β-SiC, As_i defect, charge +1, 2 unpaired electrons, no free-carrier scattering, 1e20 defects/cm³ | HSE06 (partly with r2SCAN force constants) + T-matrix and Boltzmann transport (remark: the same calculation in r2SCAN missed its lab check on dopants that give free carriers; the defect's scattering is probably a little low; leaves out scattering by the defect's spin or reorientation; may not be converged in the phonon mesh; rough, as a distortion around the defect is nearly unstable) | κph at 300 K for a 20 nm phonon-boundary scattering length 25.5 W/(m·K) | κph at 300 K for a 100 nm phonon-boundary scattering length 47.3 W/(m·K) | κph at 300 K for a 1000 nm phonon-boundary scattering length 68.8 W/(m·K)